Task: estimate the result of a mean-field microkinetic model on optB88-vdW//rev-vdW-DF2 (worse than guessing on published processes) for thermal ALD of CuAl2 on Al/Cu-terminated θ-CuAl2(101) from Cu(P(CH3)3)(acac), then Al(CH3)2Cl, then H2 (doses: 10 Pa for 2 s then 100 Pa for 10 s then 100 Pa for 10 s, with 5 s purges, acac: acetylacetonate) (remark: this model missed its lab check; growth from the precursor alone may be false; the precursor already loosens a ligand as it lands; the model has no sink for the precursor's carbon, so any that stays limits growth; saturation is unsure, as dense layers rebuild the surface; no growth of CuAl2, with solid Al2O3 favoured; that may be false, as this functional puts deposition too far uphill).
Answer: net growth per cycle (GPC) of Al at 400 °C 0.00 atoms/nm² and net growth per cycle (GPC) of Cu at 400 °C 0.00 atoms/nm²

Task: estimate the result of a mean-field microkinetic model on RPBE//rev-vdW-DF2 (worse than guessing on published processes) for thermal ALD of NiAl on Al/Ni-terminated NiAl(110) from Ni(Me-amd)2, then Al(N(CH3)2)3, then H2 (doses: 10 Pa for 2 s then 100 Pa for 10 s then 100 Pa for 10 s, with 5 s purges, Me-amd: N,N'-dimethylacetamidinate) (remark: this model missed its lab check; growth from the precursor alone may be false; the precursor already loosens a ligand as it lands; the model has no sink for the precursor's carbon, so any that stays limits growth; unlimited, CVD-like growth from an endless supply of gas, off the film's composition, with solid C favoured).
Answer: net growth per cycle (GPC) of Al at 300 °C 0.034 atoms/nm²

Q: What does a mean-field microkinetic model on r2SCAN+rVV10//rev-vdW-DF2 (worse than guessing on published processes) give for Ni(CH₂CHCH₂)₂/Al(C₂H₅)₃ thermal ALD of Ni₂Al₃ (Ni(CH₂CHCH₂)₂ dosed first) on Al-terminated Ni₂Al₃(10-11) (doses: 10 Pa for 2 s then 100 Pa for 10 s, with 5 s purges) (remark: this model missed its lab check; growth from the precursor alone may be false; the precursor already loosens a ligand as it lands; the model has no sink for the precursor's carbon, so any that stays limits growth; saturation is unsure, as dense layers rebuild the surface; no growth of Ni2Al3, with solid C favoured; that may be false, as this functional puts deposition too far uphill)?
A: The net growth per cycle (GPC) of Al at 100 °C is 0.00 atoms/nm² and the net growth per cycle (GPC) of Ni at 100 °C is 0.00 atoms/nm².